Calculated properties

Within r2SCAN+rVV10, a shorted capacitor of tetragonal (P4mm) BaTiO3 (001) between RuO2-ended SrRuO3(001) electrodes (17 cation planes thick, ending in BaO, cubic perovskite SrRuO3 strained to fit the film, abrupt single-domain model, with Sr in place of all the outermost cations at its top interface, polarized away from the top interface, planes counted from the interface that the polarization points away from) (remark: not checked against measurements) is found to have a mean cation Bader charge in cation plane 1 of 1.63 e, a mean cation Bader charge in cation plane 2 of 2.30 e, a mean cation Bader charge in cation plane 3 of 1.56 e, a mean cation Bader charge in cation plane 4 of 2.30 e, a mean cation Bader charge in cation plane 5 of 1.56 e and a mean cation Bader charge in cation plane 6 of 2.30 e.

a T-phase (P4mm) PbZr$_{0.5}$Ti$_{0.5}$O$_3$ (001) layer between two grounded Pt (001) contacts (17 cation planes thick, ending in PbO, ordered alloy, fcc Pt strained to fit the film, abrupt single-domain model, planes counted from the interface that the polarization points away from) was studied in r2SCAN+rVV10 (remark: not checked against measurements), where its mean cation Bader charge in cation plane 1 equals 1.39 e, its mean cation Bader charge in cation plane 2 equals 2.45 e, its mean cation Bader charge in cation plane 3 equals 1.40 e, its mean cation Bader charge in cation plane 4 equals 2.46 e, its mean cation Bader charge in cation plane 5 equals 1.40 e and its mean cation Bader charge in cation plane 6 equals 2.46 e.

a shorted capacitor of wurtzite Al0.67Sc0.33N (0001) between Pt(111) electrodes (8 cation planes thick, ordered alloy with zigzag chains of the rarer cation, fcc Pt strained to fit the film, abrupt single-domain model, with 2/3 N added for each outermost cation at its top interface, polarized toward the top interface, planes counted from the interface that the polarization points away from) was studied in r2SCAN+rVV10 (remark: not checked against measurements), where its mean cation Bader charge in cation plane 1 equals 2.23 e, its mean cation Bader charge in cation plane 2 equals 2.23 e, its mean cation Bader charge in cation plane 3 equals 2.22 e, its mean cation Bader charge in cation plane 4 equals 2.23 e, its mean cation Bader charge in cation plane 5 equals 2.23 e and its mean cation Bader charge in cation plane 6 equals 2.23 e.

Within r2SCAN+rVV10, a shorted capacitor of wurtzite AlN (0001) between Ti-ended TiB2(0001) electrodes (8 cation planes thick, AlB2-type TiB2 strained to fit the film, abrupt single-domain model, planes counted from the interface that the polarization points away from) (remark: not checked against measurements) is found to have a mean cation Bader charge in cation plane 1 of 2.38 e, a mean cation Bader charge in cation plane 2 of 2.40 e, a mean cation Bader charge in cation plane 3 of 2.40 e, a mean cation Bader charge in cation plane 4 of 2.40 e, a mean cation Bader charge in cation plane 5 of 2.40 e and a mean cation Bader charge in cation plane 6 of 2.40 e.

a shorted capacitor of wurtzite Al0.67Sc0.33N (0001) on Pt(111) and under Al(111) (8 cation planes thick, ordered alloy with zigzag chains of the rarer cation, fcc Pt and fcc Al strained to fit the film, abrupt single-domain model, polarized away from the top interface, planes counted from the interface that the polarization points away from) was studied in r2SCAN+rVV10 (remark: not checked against measurements; an electrode reconstructed), where its mean cation Bader charge in cation plane 1 equals 2.22 e, its mean cation Bader charge in cation plane 2 equals 2.23 e, its mean cation Bader charge in cation plane 3 equals 2.22 e, its mean cation Bader charge in cation plane 4 equals 2.22 e, its mean cation Bader charge in cation plane 5 equals 2.23 e and its mean cation Bader charge in cation plane 6 equals 2.22 e.

a shorted capacitor of polar (Pca21) HfO2 (001) between N-ended VN(111) electrodes (8 cation planes thick, rock-salt VN strained to fit the film, abrupt single-domain model, polarization counted from cubic fluorite, planes counted from the interface that the polarization points away from) was studied in r2SCAN+rVV10 (remark: not checked against measurements; an electrode reconstructed), where its mean cation Bader charge in cation plane 1 equals 2.62 e, its mean cation Bader charge in cation plane 2 equals 2.65 e, its mean cation Bader charge in cation plane 3 equals 2.65 e, its mean cation Bader charge in cation plane 4 equals 2.65 e, its mean cation Bader charge in cation plane 5 equals 2.66 e and its mean cation Bader charge in cation plane 6 equals 2.66 e.

the TaN/o-Hf$_{0.5}$Zr$_{0.5}$O$_2$/TaN stack in short circuit ((001)-oriented Pca2_1 film, Ta-terminated (111) electrodes) (8 cation planes thick, ordered alloy, rock-salt TaN strained to fit the film, abrupt single-domain model, polarization counted from cubic fluorite, planes counted from the interface that the polarization points away from) was studied in r2SCAN+rVV10 (remark: not checked against measurements; an electrode reconstructed), where its mean cation Bader charge in cation plane 1 equals 2.32 e, its mean cation Bader charge in cation plane 2 equals 2.66 e, its mean cation Bader charge in cation plane 3 equals 2.67 e, its mean cation Bader charge in cation plane 4 equals 2.67 e, its mean cation Bader charge in cation plane 5 equals 2.67 e and its mean cation Bader charge in cation plane 6 equals 2.67 e.

Within r2SCAN+rVV10, a shorted capacitor of wurtzite AlN (0001) between Al(001) electrodes (8 cation planes thick, fcc Al strained to fit the film, abrupt single-domain model, planes counted from the interface that the polarization points away from) (remark: not checked against measurements; an electrode reconstructed) is found to have a mean cation Bader charge in cation plane 1 of 2.39 e, a mean cation Bader charge in cation plane 2 of 2.40 e, a mean cation Bader charge in cation plane 3 of 2.40 e, a mean cation Bader charge in cation plane 4 of 2.40 e, a mean cation Bader charge in cation plane 5 of 2.40 e and a mean cation Bader charge in cation plane 6 of 2.40 e.

(111)-oriented polar orthorhombic Hf$_{0.5}$Zr$_{0.5}$O$_2$ (space group Pca2_1) between short-circuited (0001)-oriented ruthenium electrodes (6 cation planes thick, ordered alloy, hcp Ru strained to fit the film, abrupt single-domain model, polarization counted from cubic fluorite, with Al in place of all the outermost cations and 1/2 O removed for each outermost cation at its top interface, polarized away from the top interface, planes counted from the interface that the polarization points away from) was studied in r2SCAN+rVV10 (remark: not checked against measurements), where its mean cation Bader charge in cation plane 1 equals 2.44 e, its mean cation Bader charge in cation plane 2 equals 2.67 e, its mean cation Bader charge in cation plane 3 equals 2.67 e, its mean cation Bader charge in cation plane 4 equals 2.67 e, its mean cation Bader charge in cation plane 5 equals 2.67 e and its mean cation Bader charge in cation plane 6 equals 2.52 e.

a short-circuited capacitor of tetragonal P4mm PbTiO$_3$(001) with Rh-terminated RhAl(001) electrodes (17 cation layers, PbO-terminated, CsCl-type RhAl strained to match the film, abrupt interfaces, single domain, layers numbered from the interface the polarization points away from) was studied in r2SCAN+rVV10 (remark: not checked against measurements; the electrode is strained by up to 7.8%), where its mean cation Bader charge in cation plane 1 equals 1.38 e, its mean cation Bader charge in cation plane 2 equals 2.29 e, its mean cation Bader charge in cation plane 3 equals 1.43 e, its mean cation Bader charge in cation plane 4 equals 2.29 e, its mean cation Bader charge in cation plane 5 equals 1.43 e and its mean cation Bader charge in cation plane 6 equals 2.29 e.

Within r2SCAN+rVV10, a T-phase (P4mm) BaTiO$_3$ (001) layer between two grounded Pd (001) contacts (16 cation planes thick, ending in TiO2 below and BaO above, fcc Pd strained to fit the film, abrupt single-domain model, polarized toward the top interface, planes counted from the interface that the polarization points away from) (remark: not checked against measurements) is found to have a mean cation Bader charge in cation plane 1 of 2.19 e, a mean cation Bader charge in cation plane 2 of 1.57 e, a mean cation Bader charge in cation plane 3 of 2.28 e, a mean cation Bader charge in cation plane 4 of 1.56 e, a mean cation Bader charge in cation plane 5 of 2.29 e and a mean cation Bader charge in cation plane 6 of 1.56 e.

a wurtzite-phase Al$_{0.67}$Sc$_{0.33}$N(0001) capacitor with SrO-terminated SrIrO$_3$(001) top and bottom electrodes shorted together (8 cation planes thick, ordered alloy with zigzag chains of the rarer cation, cubic perovskite SrIrO3 strained to fit the film, single domain, polarity named as it started, planes counted from the interface that the polarization points away from) was studied in r2SCAN+rVV10 (remark: not checked against measurements; the electrode is strained by up to 5.1%; the film didn't stay uniform, so its phase and any polarization are only the starting ones; an electrode reconstructed; an interface reacted), where its mean cation Bader charge in cation plane 1 equals 2.20 e, its mean cation Bader charge in cation plane 2 equals 2.22 e, its mean cation Bader charge in cation plane 3 equals 2.23 e, its mean cation Bader charge in cation plane 4 equals 2.23 e, its mean cation Bader charge in cation plane 5 equals 2.23 e and its mean cation Bader charge in cation plane 6 equals 2.23 e.

Within r2SCAN+rVV10, a shorted capacitor of tetragonal (P4mm) KNbO3 (001) between Au(001) electrodes (17 cation planes thick, ending in NbO2, fcc Au strained to fit the film, abrupt single-domain model, planes counted from the interface that the polarization points away from) (remark: not checked against measurements) is found to have a mean cation Bader charge in cation plane 1 of 2.77 e, a mean cation Bader charge in cation plane 2 of 0.83 e, a mean cation Bader charge in cation plane 3 of 2.86 e, a mean cation Bader charge in cation plane 4 of 0.83 e, a mean cation Bader charge in cation plane 5 of 2.86 e and a mean cation Bader charge in cation plane 6 of 0.83 e.

Within r2SCAN+rVV10, a short-circuited SrRuO$_3$/PbTiO$_3$/SrRuO$_3$ (001) capacitor with a tetragonal P4mm film and SrO-terminated electrodes (9 cation planes thick, ending in TiO2, cubic perovskite SrRuO3 strained to fit the film, abrupt single-domain model, polarity named as it started, planes counted from the interface that the polarization points away from) (remark: not checked against measurements; the film lost most of its polarization as it relaxed) is found to have a mean cation Bader charge in cation plane 1 of 2.32 e, a mean cation Bader charge in cation plane 2 of 1.44 e, a mean cation Bader charge in cation plane 3 of 2.33 e, a mean cation Bader charge in cation plane 4 of 1.44 e, a mean cation Bader charge in cation plane 5 of 2.33 e and a mean cation Bader charge in cation plane 6 of 1.44 e.

Within r2SCAN+rVV10, a shorted capacitor of tetragonal (P4mm) PbZr0.5Ti0.5O3 (001) between Al(001) electrodes (17 cation planes thick, ending in PbO, ordered alloy, fcc Al strained to fit the film, abrupt single-domain model, planes counted from the interface that the polarization points away from) (remark: not checked against measurements; an electrode reconstructed) is found to have a mean cation Bader charge in cation plane 1 of 1.28 e, a mean cation Bader charge in cation plane 2 of 2.45 e, a mean cation Bader charge in cation plane 3 of 1.40 e, a mean cation Bader charge in cation plane 4 of 2.46 e, a mean cation Bader charge in cation plane 5 of 1.40 e and a mean cation Bader charge in cation plane 6 of 2.46 e.

Within r2SCAN+rVV10, a shorted capacitor of polar (Pca21) Hf0.5Zr0.5O2 (111) between V(111) electrodes (6 cation planes thick, ordered alloy, bcc V strained to fit the film, abrupt single-domain model, polarization counted from cubic fluorite, planes counted from the interface that the polarization points away from) (remark: not checked against measurements; an electrode reconstructed) is found to have a mean cation Bader charge in cation plane 1 of 2.49 e, a mean cation Bader charge in cation plane 2 of 2.67 e, a mean cation Bader charge in cation plane 3 of 2.67 e, a mean cation Bader charge in cation plane 4 of 2.67 e, a mean cation Bader charge in cation plane 5 of 2.67 e and a mean cation Bader charge in cation plane 6 of 2.38 e.

the TaC/o-HfO$_2$/TaC stack in short circuit ((001)-oriented Pca2_1 film, Ta-terminated (111) electrodes) (monodomain film 8 cation layers thick, rock-salt TaC strained into registry with it, atomically sharp interfaces, cubic fluorite taken as zero polarization, layer count starting next to the electrode that P points away from) was studied in r2SCAN+rVV10 (remark: not checked against measurements), where its mean cation Bader charge in cation plane 1 equals 2.32 e, its mean cation Bader charge in cation plane 2 equals 2.65 e, its mean cation Bader charge in cation plane 3 equals 2.65 e, its mean cation Bader charge in cation plane 4 equals 2.65 e, its mean cation Bader charge in cation plane 5 equals 2.66 e and its mean cation Bader charge in cation plane 6 equals 2.66 e.

a slab of hexagonal wurtzite Al$_{0.67}$Sc$_{0.33}$N(0001) in contact on both sides with the Ti-terminated surface of short-circuited TiB$_2$(0001) electrodes (8 cation planes thick, ordered alloy with zigzag chains of the rarer cation, AlB2-type TiB2 strained to fit the film, abrupt single-domain model, planes counted from the interface that the polarization points away from) was studied in r2SCAN+rVV10 (remark: not checked against measurements; the electrode is strained by up to 6.8%), where its mean cation Bader charge in cation plane 1 equals 2.14 e, its mean cation Bader charge in cation plane 2 equals 2.22 e, its mean cation Bader charge in cation plane 3 equals 2.23 e, its mean cation Bader charge in cation plane 4 equals 2.23 e, its mean cation Bader charge in cation plane 5 equals 2.23 e and its mean cation Bader charge in cation plane 6 equals 2.23 e.

a shorted capacitor of polar (Pca21) Hf0.5Zr0.5O2 (001) on W(110) and under Mo(110) (8 cation planes thick, ordered alloy, bcc W and bcc Mo strained to fit the film, abrupt single-domain model, polarization counted from cubic fluorite, polarized away from the top interface, planes counted from the interface that the polarization points away from) was studied in r2SCAN+rVV10 (remark: not checked against measurements), where its mean cation Bader charge in cation plane 1 equals 2.45 e, its mean cation Bader charge in cation plane 2 equals 2.67 e, its mean cation Bader charge in cation plane 3 equals 2.67 e, its mean cation Bader charge in cation plane 4 equals 2.67 e, its mean cation Bader charge in cation plane 5 equals 2.67 e and its mean cation Bader charge in cation plane 6 equals 2.67 e.

a shorted capacitor of wurtzite AlN (0001) between Ir(001) electrodes (8 cation planes thick, fcc Ir strained to fit the film, abrupt single-domain model, planes counted from the interface that the polarization points away from) was studied in r2SCAN+rVV10 (remark: not checked against measurements), where its mean cation Bader charge in cation plane 1 equals 2.39 e, its mean cation Bader charge in cation plane 2 equals 2.39 e, its mean cation Bader charge in cation plane 3 equals 2.39 e, its mean cation Bader charge in cation plane 4 equals 2.40 e, its mean cation Bader charge in cation plane 5 equals 2.40 e and its mean cation Bader charge in cation plane 6 equals 2.40 e.

Within r2SCAN+rVV10, a shorted thin-film capacitor of wurtzite-structured AlN(0001) with O-terminated RuO$_2$(100) as top and bottom electrodes (8 cation planes thick, rutile RuO2 strained to fit the film, single domain, planes counted from the interface that the polarization points away from) (remark: not checked against measurements; an electrode reconstructed; an interface reacted) is found to have a mean cation Bader charge in cation plane 1 of 2.42 e, a mean cation Bader charge in cation plane 2 of 2.40 e, a mean cation Bader charge in cation plane 3 of 2.40 e, a mean cation Bader charge in cation plane 4 of 2.40 e, a mean cation Bader charge in cation plane 5 of 2.40 e and a mean cation Bader charge in cation plane 6 of 2.40 e.

Within r2SCAN+rVV10, a Pca2_1 Hf$_{0.5}$Zr$_{0.5}$O$_2$(111) ferroelectric capacitor with Rh(111) electrodes under short-circuit boundary conditions (4-cation-layer ordered-alloy film, fcc Rh coherently strained to it, single domain, atomically abrupt interfaces, cubic fluorite as the polarization reference, P pointing from layer 1 to the last layer) (remark: not checked against measurements) is found to have a mean cation Bader charge in cation plane 1 of 2.59 e, a mean cation Bader charge in cation plane 2 of 2.67 e, a mean cation Bader charge in cation plane 3 of 2.67 e and a mean cation Bader charge in cation plane 4 of 2.54 e.

(001)-oriented polar orthorhombic Hf$_{0.5}$Zr$_{0.5}$O$_2$ (space group Pca2_1) between short-circuited (0001)-oriented rhenium electrodes (8 cation planes thick, ordered alloy, hcp Re strained to fit the film, abrupt single-domain model, polarization counted from cubic fluorite, planes counted from the interface that the polarization points away from) was studied in r2SCAN+rVV10 (remark: not checked against measurements; the electrode is strained by up to 5.5%), where its mean cation Bader charge in cation plane 1 equals 2.45 e, its mean cation Bader charge in cation plane 2 equals 2.66 e, its mean cation Bader charge in cation plane 3 equals 2.67 e, its mean cation Bader charge in cation plane 4 equals 2.67 e, its mean cation Bader charge in cation plane 5 equals 2.67 e and its mean cation Bader charge in cation plane 6 equals 2.67 e.

Within r2SCAN+rVV10, a shorted capacitor of tetragonal (P4mm) BaTiO3 (001) between Al(001) electrodes (16 cation planes thick, ending in TiO2 below and BaO above, fcc Al strained to fit the film, abrupt single-domain model, polarized away from the top interface, planes counted from the interface that the polarization points away from) (remark: not checked against measurements; an electrode reconstructed) is found to have a mean cation Bader charge in cation plane 1 of 1.48 e, a mean cation Bader charge in cation plane 2 of 2.22 e, a mean cation Bader charge in cation plane 3 of 1.56 e, a mean cation Bader charge in cation plane 4 of 2.26 e, a mean cation Bader charge in cation plane 5 of 1.56 e and a mean cation Bader charge in cation plane 6 of 2.27 e.